| Formula | Symmetry | System | Method | Result |
|---|---|---|---|---|
| HfTi3N4 | R-3m | C substituting for N (next to 3 Hf and 3 Ti), 1 in 16 | r²SCAN | electronic DOS in a window of about ±0.4 eV centered on the Fermi energy 0.376 states/eV per atom |
| MoCo2 | Fd-3m | - | GGA-PBE | electronic DOS in a window of about ±0.4 eV centered on the Fermi energy 1.569 states/eV per atom; spin polarization near EF -20.17 %; largest atomic spin magnetic moment 0.846 μB |
| orthorhombic TaRe | Cmmm | - | GGA-PBE | electronic DOS in a window of about ±0.4 eV centered on the Fermi energy 0.567 states/eV per atom |
| C14 ZrOs2 | - | - | vdW-DF2 | electronic DOS in a window of about ±0.4 eV centered on the Fermi energy 0.916 states/eV per atom |
| monoclinic Ti6CN5 | P2/m | - | SCAN | electronic DOS in a window of about ±0.4 eV centered on the Fermi energy 0.368 states/eV per atom |
| trigonal PtSeTe | P3m1 | Se-site As (AsSe), 1 of 9 replaced | rev-vdW-DF2 | electronic DOS in a window of about ±0.4 eV centered on the Fermi energy 0.306 states/eV per atom |
| tetragonal ordered PdGe0.5Si0.5 | P4mm | - | r2SCAN+rVV10 | electronic DOS in a window of about ±0.4 eV centered on the Fermi energy 0.231 states/eV per atom |
| cubic Zr4Ni2N | Fd-3m | Zr-site Sn (SnZr) (6-fold site), 1 of 16 replaced | GGA-PBEsol | electronic DOS in a window of about ±0.4 eV centered on the Fermi energy 0.928 states/eV per atom |